Calculations on rhombohedral K2O6BrCl (space group #160) with DFT (PBEsol) yield an enthalpy of formation of -0.80 eV per atom.
Calculations on hexagonal ReB2 with DFT (PBEsol) yield an enthalpy of formation of -0.45 eV per atom.